Simulation summary

Co₂Fe₆VO₈(PO₄)₃ in P1 by r²SCAN+U → bulk modulus 136 GPa
SnMoSe₅ in P1 by r²SCAN+rVV10 → E_form -0.5 eV atom⁻¹
MnCo7Ga3Al3 in R3 by DFT-r2SCAN → volume 12 Å³/atom
YSi₂N₃ in C2/m by DFT-r2SCAN → volume 13 Å³/atom
Mg2ZrO4 in C2/c by DFT-r2SCAN → volume 11 Å³/atom
Ca₂SnTcO₆ in P2₁/c by DFT-HSE06 → max. atomic moment 1.69 Bohr magnetons, spontaneous magnetization 0.00 T, E(lowest non-FM order) − E(FM) -119 meV per magnetic atom
NaBa₃Sr₆Gd₃PtTe₁₂ in P1 by DFT-r2SCAN (remark: the magnetic order is undecided) → max. atomic moment 7.15 Bohr magnetons, spontaneous magnetization 0.28 T, E(lowest non-FM order) − E(FM) 0.0 meV per magnetic atom
Nb2VO3 in P4/mmm by r²SCAN+rVV10 (remark: the magnetic order is undecided) → total magnetic moment per atom 0.0 μ_B/atom
GdY3RuI5 in P42/nnm by DFT-r2SCAN → elastic shear modulus 14 GPa, Young's modulus E 35 GPa
PtTiSF6 in C2221 by r²SCAN+U+rVV10 → volume 14 Å³/atom
CoSbF₆ in P4/mmm by r²SCAN+U+rVV10 → E_form -2.1 eV atom⁻¹
YSc₄N₅ in P4/nmm by DFT-r2SCAN → total magnetic moment per atom 0.0 μ_B/atom